Within binary-encounter-Bethe (BEB) theory on Hartree-Fock orbitals with an ωB97M-V threshold, gaseous GeH2FCl (name: chlorofluorogermane) (remark: not checked against measurements) is found to have an electron-impact ionization rate coefficient (Maxwellian electrons, kT = 2 eV) of 8e-17 m³/s, an electron-impact ionization rate coefficient (Maxwellian electrons, kT = 3 eV) of 9.1e-16 m³/s, an electron-impact ionization rate coefficient (Maxwellian electrons, kT = 5 eV) of 7.5e-15 m³/s and an electron-impact ionization rate coefficient (Maxwellian electrons, kT = 10 eV) of 4.5e-14 m³/s.
Within r2SCAN molecular dynamics, a knocked-on oxygen atom in hafnium dioxide (monoclinic baddeleyite structure, axes a < b < c, β = 99°, bonded to 3 Hf, 192-atom cell at 0 K, kicked about 3° off the line of one of its bonds, towards that neighbour, 3° from pointing at a bonded neighbour, 68° from the c axis, on a line that passes 0.1 Å from the Hf atom 2.0 Å ahead, one trajectory after a recoil of 35.7 eV) (remark: the pseudopotentials are a few % off in the closest collision) is found to have a time of the highest potential energy of 5.7 fs, a distance of the struck atom from its site (at the highest potential energy) of 0.89 Å, a closest Hf-Hf approach in the cell of 2.73 Å, a closest Hf-O approach in the cell of 1.17 Å and a closest O-O approach in the cell of 1.29 Å.
Within HSE06, substitutional copper on the silicon site in disilicon dinitride oxide in Cmc2_1 (ground-state configuration in each charge state) (remark: not checked against measurements) is found to have a transition level above valence band (-1/-2) of 2.58 eV, a pressure coefficient of the transition level's height above the valence band (-1/-2) of 34 meV/GPa and a pressure coefficient of the transition level's depth below the conduction band (-1/-2) of 24 meV/GPa.
Si2Cl6 adsorbed on a β-Si3N4(0001) surface terminated with 6.0 OH nm⁻² and 6.0 NH nm⁻² (molecular adsorption, coverage 0.67 nm⁻²) was studied in RPBE-D3//r2SCAN+rVV10 (remark: not checked against measurements; partly dissociated, with a bond stretched by over 18%; the surface is metastable, as it has a lower form; a bond of the surface opens), where its adsorption energy (negative if bound) equals -0.51 eV.
Within harmonic transition-state theory on RPBE//rev-vdW-DF2, SiH4* + Br* → SiH3* + HBr* on Mo(110) predosed to 6.2 Br per nm² (surface cell area 1.12 nm²) (remark: an adsorbed state may be short-lived; it may split as it lands; the barrier may be too high, as the path starts above the reactants' lowest state; only an estimate, as no saddle converged; further bonds break past the saddle) is found to have a log10 of the forward rate constant in s⁻¹ (200 °C, per site at unit coverages) of -7.4, a log10 of the forward rate constant in s⁻¹ (300 °C, per site at unit coverages) of -3.5 and a log10 of the forward rate constant in s⁻¹ (400 °C, per site at unit coverages) of -0.7.
gaseous MoOI2⁻ (anion of: diiodooxomolybdenum) was studied in ωB97M-V//ωB97X-D3(BJ), where its ground-state spin multiplicity equals 2.
A Zn atom (bonded to 5 O; to 4 O without the defect; 3.82 Å from the defect) at interstitial H (charge -1; as H on metal; nearest metals Zn at 1.8 Å, In at 1.8 Å, In at 2.6 Å, In at 3.2 Å and Ga at 3.3 Å) in InGaZnO4 (amorphous) was studied in LAK on r2SCAN geometries (remark: such values missed their lab check; a learned potential made the glass; usually not the lowest form at this charge; includes a lasting rearrangement of the glass), where its quadrupole coupling C_Q of ⁶⁷Zn equals -23.2 MHz.
Within ωB97M-V/C-PCM//B3LYP-D4 with no outer waters, the aqueous-phase ligand substitution [Pb(H2O)6]²⁺ + C3H3N2⁻ → [Pb(C3H4N2)(OH)(H2O)2]⁺ + 3 H2O (ligand, in any protonation state: pyrazole) (remark: the same calculation in ωB97M-V/SMD missed its lab check) is found to have a log10 of the binding constant at 25 °C of 19.5.
the reaction SiHOC(CH3)(CHC(CH3)(O))* → SiOC(CH3)(CHC(CH3)(O))* + H* on Si-terminated CoSi2(111) was studied in harmonic transition-state theory on rev-vdW-DF2 (remark: this method missed its lab check on barriers), where its log10 of the forward rate constant in s⁻¹ (200 °C) equals 2.9, its log10 of the forward rate constant in s⁻¹ (300 °C) equals 4.7, its log10 of the forward rate constant in s⁻¹ (400 °C) equals 6.0 and its log10 of the backward rate constant in s⁻¹ (300 °C, per site at unit coverages) equals 5.3.
CH3CH(O)CH2NCH2* ⟶ CH3CH(O)CH2NCH* + H* at the Ni-terminated (100) facet of δ-phase Ni2Si (lattice constants b < a < c) was studied in harmonic transition-state theory on rev-vdW-DF2 (remark: this method missed its lab check on barriers), where its log10 of the forward rate constant in s⁻¹ (200 °C) equals 9.2, its log10 of the forward rate constant in s⁻¹ (300 °C) equals 9.8, its log10 of the forward rate constant in s⁻¹ (400 °C) equals 10.2 and its log10 of the backward rate constant in s⁻¹ (300 °C, per site at unit coverages) equals 9.7.
Within HSE06, Y on Pb's site in PbZrO3 in Pbam (on the 4h site with 8 O neighbours at a mean 2.73 Å) (remark: the host's gap is unsure; the carriers may be the host's own; this method missed its lab check) is found to have a transition level above valence band (+1/-1) of 3.61 eV and a transition level below conduction band (+1/-1) of 0.27 eV.
Within r2SCAN+rVV10, a supported Ru cluster of 4 atoms on α-SiO2(101) (cristobalite) with 4.9 single SiOH/nm² (best structure from the search, no reaction with the substrate) (remark: this method missed its lab check; rests on an intact structure that is metastable against reacting with the surface) is found to have an energy per atom relative to the bulk metal of 3.59 eV, a binding energy per atom against free atoms (positive if bound) of 3.08 eV and an energy to split into adsorbed clusters of 2 and 2 atoms of 4.18 eV.
Within transition-state theory on r2SCAN+rVV10 (no better than guessing on published processes), the initial uptake of (diisopropylamino)silane after the inhibitor aniline (100 Pa; a full layer wherever it stays) on clean ruthenium (0001) versus OH-terminated amorphous SiO2 (4.1 OH/nm²) (P_prec = 10 Pa) (remark: this method missed its lab check on sticking probabilities; first steps on ideal surfaces, not a film's selectivity; one patch of a glass that a learned potential made; the reference surface relaxed to a lower form; the slab has a lower form; this approach missed its lab check on selectivity; uptake on Ru(0001) may be too high) is found to have a log10 of the uptake rate on Ru(0001) over that on SiO2 (150 °C) of 0.0, a log10 of the uptake rate on Ru(0001) over that on SiO2 (250 °C) of 0.4 and a log10 of the uptake rate on Ru(0001) over that on SiO2 (350 °C) of 1.2.
the gas-phase reaction HfCpCl3 + HOSiH2OSiH2OH → Hf(OSiH2OSiH2OH)CpCl2 + HCl (second reactant: a molecular model of a pair of neighbouring silanols; surface modeled: silica) was studied in ωB97M-V//ωB97X-D3(BJ) (remark: not checked against measurements; the saddle lies below the separated products; a proton relay through the neighboring OH wasn't searched, and can be far lower; another of the model's groups binds in the highest saddle, which may lie too low), where its activation enthalpy at 298 K (from separated reactants, singlet path) equals -41.6 kJ/mol.
Ga(acac)3 adsorbed on bare Cu(111) (coverage 0.67 per nm², intact) was studied in r2SCAN+rVV10, where its shortest bond from adsorbate O to surface Cu equals 2.32 Å, its largest change in C-O bond length on adsorption equals 0.030 Å, its largest change in Ga-O bond length on adsorption equals 0.023 Å and its largest change in C-C bond length on adsorption equals -0.012 Å.
Within r2SCAN, a free-standing [2-1-10] NW (diameter 0.58 nm) of molybdenum monophosphide in P-6m2 (6 atoms/cell, cell formula Mo3P3) is found to have a share of the bulk's bonds lost in the ideal cut (bonds of up to 2.94 Å) of 39 % and a share of undercoordinated atoms in the ideal cut of 100 %.
The band of the bend of NH bonded to three Al (the higher in wavenumber of 2 such; one mode per cell) at the reacting site after the step N-H* + MoO2Cl2 → N-MoO2Cl* + HCl on AlN(10-10) passivated with one NH2 group on every outermost Al and one H atom on every outermost N (cell area 0.9 nm²) was studied in rev-vdW-DF2 (remark: the product may have lower forms), where its harmonic wavenumber equals 1014 cm-1.
rutile TiO2 codoped with 1 Al_Ti and 1 F_O per 8 f.u. ((110) film commensurately strained to a SnO2 substrate, minimum-energy configuration among those examined, P1, ideal rutile axes ordered a ≤ b, single domain, 0 K, all strains held constant) was studied in r2SCAN+rVV10 with PBEsol's Born charges and ε∞ (remark: this method missed its lab check; the cell is polar, so this may be a frozen ferroelectric's response; r2SCAN+rVV10 missed a lab check of how strain shifts anatase's soft mode; undoped rutile TiO2 comes out much too soft), where its polarization induced by 1 MV/cm (normal to the film, in the softer sense) equals 3.58 μC/cm² and its energy density stored at 1 MV/cm (normal to the film, in the softer sense) equals 1.81 J/cm³.
Within r2SCAN+rVV10, the etch step (*Si)GeF3 + HF(g) → *SiH + GeF4(g) (HF breaking the last Ge-Si back bond; once the site has reacted with 2 F2; Ge in place of the reacting Si atom) on dimer-reconstructed Si(100)-(2×1) surface with each dimer atom capped by one F (1.18 nm² surface cell) is found to have a zero-point correction to the activation barrier (from the adsorbed state) of -0.15 eV, a zero-point correction to the transition-state energy (relative to the separated reactants) of -0.08 eV, a zero-point correction to the adsorption energy before reaction of 0.08 eV and a zero-point correction to the reaction energy (from the separated reactants to the separated products) of 0.00 eV.
Within r2SCAN on r2SCAN+rVV10 geometries, La_Hf at the 180° domain wall on (010) in polar orthorhombic HfO2 (space group Pca2_1) (unflipped tetragonal distortion, zero polar-layer shift across the wall, q = -1, defect at x = 0, y = 0, z = 0 of the nonpolar parent cell, areal density 1/(53 Å²) on the wall, wall migration with oxygen remaining in the same tetrahedral hole) (remark: not checked against measurements; uncorrected for its images' field, which can attract the wall) is found to have a barrier for the wall to step through the defect (easier direction) of 0.075 eV, a barrier for the wall to step through the defect (harder direction) of 0.456 eV, a highest overall climb for the wall to pass the defect (easier direction) of 0.528 eV and a highest overall climb for the wall to pass the defect (harder direction) of 0.651 eV.
wurtzite GaN co-doped with Mg (16.7% of cation sites) and Si (16.7% of cation sites) ((0001) film, εxx = εyy = 0%, single SQS cell (Ga32Mg8Si8N48), single ferroelectric domain) was studied in r2SCAN (remark: the same calculation in r2SCAN+rVV10 missed its lab check), where its piezoelectric constant d33,f of a clamped film (along its normal) equals 2.39 pm/V.
A molybdenum antisite on the aluminum site in Al5Mo in R-3c (Al site, Wyckoff 12c) was studied in PBEsol + defect scattering theory (remark: not checked against measurements), where its residual resistivity in the dilute limit (averaged over directions) equals 52.9 μΩ cm per at.%.
Within detailed balance with unit sticking on r2SCAN+rVV10//rev-vdW-DF2, AlCl3 on the Al-terminated (001) surface of θ-phase CuAl2 (remark: the same calculation in rev-vdW-DF2 missed its lab check on binding energies) is found to have a log10 of the desorption rate constant in s⁻¹ (200 °C) of -2.2, a log10 of the desorption rate constant in s⁻¹ (300 °C) of 1.0 and a log10 of the desorption rate constant in s⁻¹ (400 °C) of 3.2.
Within r2SCAN, H on O's site in Dy2O3 in Ia-3 is found to have a unpaired electrons (charge +1) of 0.0, a unpaired electrons (charge 0) of 1 and a unpaired electrons (charge -1) of 0.0.
Within HSE06-D3(BJ)//r2SCAN+rVV10, the reaction In(PMe3)* + 3 F* → In vacancy + InF3(PMe3)(g) at a top In atom (originally bonded to 3 O and 3 F) on fluorinated bixbyite In2O3(111), with 3.4 F per nm² (1.78 nm² cell) (remark: not checked against measurements; a state may be metastable) is found to have a desorption energy of the etch product of 5.87 eV.
Within HSE06 (relaxed in HSE06), a-In-Zn-O (In:Zn = 1:2) containing an O_i defect (at a site where it rests at charge 0 as a peroxide ion, with O bonded to Zn at 1.99 Å, In at 2.13 Å, Zn at 2.45 Å, and O bonded to Zn at 2.08 Å, In at 2.30 Å, In at 2.31 Å, Fermi level at the conduction band minimum, against ½O2) (remark: a learned potential made the glass; not checked against measurements, and a related check on crystals missed; one site in one model) is found to have a formation energy (charge 0) of 0.81 eV.
the aqueous cleavage of the Si-O bond of Si(CH3)3-OSi(OH)3 (a cluster model of a silylated oxide or low-k film) by two HF (1 M pre-complexed etchant, +3 explicit H2O, direct reaction, no adduct formed) was studied in ωB97M-V/SMD//B3LYP-D4 (remark: this method missed its lab check), where its Gibbs energy barrier at 25 °C (largest rise from the reactants or any minimum reached first) equals 90.9 kJ/mol and its log10 of the Eyring rate per bond in s⁻¹ (25 °C, 1 mol/L of preassociated etchant) equals -3.1.
zinc blende GaN with Sc on 12.5% of the cation sites (stress-free, one quasi-random Ga42Sc6N48 cell) was studied in r2SCAN, where its lattice constant a equals 4.546 Å.
a single Mo adatom on W(110) with Sb in a quarter of its top layer was studied in RPBE (remark: not checked against measurements; the adatom is metastable, as it's lower once it enters or rearranges the surface; it may sink or react before it hops; the added element's arrangement is assumed), where its hopping diffusion barrier in the easiest direction equals 0.908 eV.
Within rev-vdW-DF2//r2SCAN+rVV10, the ligand transfer F* + AlCl(CH3)2 → Cl* + AlF(CH3)2, which hands Cl to a top Al atom (originally bonded to 3 O and 3 F) on fluorinated α-Al2O3(0001) with 15.3 F/nm² (1.37 nm² surface cell) (remark: r2SCAN+rVV10 missed its lab check on barriers; a surface atom is also pulled from its site) is found to have an activation barrier (from the adsorbed state) of 1.32 eV, a transition-state energy (relative to the separated reactants) of 0.98 eV and a reverse barrier (from the adsorbed products) of 0.36 eV.
Within r2SCAN, the C11b WSi2 (212) twin boundary (remark: not checked against measurements) is found to have a work of separation of 3.08 J/m².
the gas-phase dissociation VF5⁺ → VF4 + F⁺ was studied in ωB97M-V//ωB97X-D3(BJ) (remark: not checked against measurements; a structure keeps a stray imaginary mode), where its dissociation energy at 0 K equals 6.85 eV.